{"formula": "LaPt4Zn", "sg": "#216", "case": "neutral vacancy on the La sublattice (VLa), vs. pure elements, 24 atoms/cell", "xc": "r²SCAN", "formation energy [eV]": 3.7}
{"formula": "Ba2PN3(001) slab", "sg": "#2", "case": "film 18.8 angstroms in thickness", "xc": "PBEsol", "electron affinity [eV]": 1.6}
{"formula": "Sr3Ta2O8", "sg": "#166", "case": "neutral vacancy on the O sublattice (VO) (2-fold site), vs. pure elements, 52 atoms/cell", "xc": "HSE06", "remark": "doubtful: it includes the strain energy of another functional's geometry", "formation energy [eV]": 5.5}
{"formula": "Pb3S2I2", "sg": "#12", "xc": "HISS+SOC", "calculated smallest direct gap [eV]": 1.680, "hole mass (harmonic mean over directions) [m_e]": 0.341}